Simulation summary

With r²SCAN, we obtain for Cd6PbTe7 (space group R3m) an average electron effective mass of 0.16 mₑ.
With r²SCAN, we obtain for CdAt2 (space group I-42d) a static dielectric constant ε_0 of 7.4.